formula & space group & case & method & remark & result & measured \\
\hline
NbW$_5$Mo$_4$ & P4/mmm & - & DFT-HSE06 & doubtful: it includes the strain energy of another functional's geometry & ΔE$_f$ -0.03 eV per atom & - \\
LiNbIrAl(110) surface & F$\bar{4}$3m & 6.5 Å slab & DFT-HSE06 & doubtful & WF 3.73 eV & - \\
RaCoTeO6 & P312 & neutral Cu interstitial, 27-atom cell & DFT-PBEsol & - & DOS near E$_F$ (about ±0.4 eV) 0.413 states/eV per atom; spin polarisation of the electronic states near the Fermi level -62.48 %; net spin magnetic moment per cell 2 μB; maximum local spin moment 0.512 μB & - \\
Ba$_2$Pd$_6$CuP & R$\bar{3}$m & silver-for-copper substitution (Ag$_\text{Cu}$), 1 in every 4 substituted & DFT-r2SCAN & - & DOS near E$_F$ (about ±0.4 eV) 0.370 states/eV per atom & - \\
cadmium oxide(11$\bar{2}$0) surface & P6$_3$/mmc & 9.6 Å slab & r²SCAN+D4+SOC & - & calculated direct gap E$_g$,dir 0.993 eV & bulk CdO (Fm-3m): smallest direct gap = 2.3 eV (approximate) \\
CsRbPdSe$_2$ & Imm2 & - & DFT-r2SCAN & - & unit-cell edge length a 3.836 angstrom; lattice parameter b 7.809 angstrom; lattice parameter c 10.45 angstrom & - \\
TiPtAl5 & P4/mmm & - & DFT-HSE06 & - & DOS near E$_F$ (about ±0.4 eV) 0.361 states/eV per atom & - \\
Zr5CuSb3 & P63/mcm & - & DFT-r2SCAN & - & unit-cell edge length a 8.614 angstrom; lattice parameter c 5.819 angstrom & a = 8.526, c = 5.786 Å (Hf5Sn3Cu type) \\